DFT (r2SCAN) predicts that spinel MnFe$_2$O$_4$ (space group Fd-3m, No. 227) (start: r²SCAN) has a band gap of the r2SCAN run from which G0W0 starts of 0.18 eV.
r2SCAN+U predicts that a (100)-oriented MnGeO$_4$ surface (space group I4$_1$md, No. 109) has a surface energy of 1.15 J/m2.
r2SCAN+rVV10 gives MoAu$_5$P$_4$ (space group P2$_1$/m, No. 11) (treated as non-magnetic) a calculated band gap of 0.00 eV.
r2SCAN meta-GGA predicts that a (110)-oriented V$_4$MnFe$_3$ surface (space group P-4m2, No. 115) has a surface energy of 2.59 J/m2.
r2SCAN meta-GGA predicts that SmAgUO$_5$ (space group P-1, No. 2) (remark: 4f levels left out) has a calculated band gap of 1.56 eV.
HSE06 hybrid DFT gives orthorhombic SiS2 (space group Ibam) a calculated least direct gap of 4.11 eV.
r2SCAN meta-GGA gives PtGaSi2 (space group I4/mmm) a formation energy of -0.12 eV/atom.
r2SCAN meta-GGA gives AlGe$_5$ (space group P6$_3$/mmc, No. 194) a density of 4.62 g/cm³, an energy above competing phases of 268 meV/atom, a cohesive energy of 3.56 eV/atom and a states at Fermi level of 0.42 per eV per atom.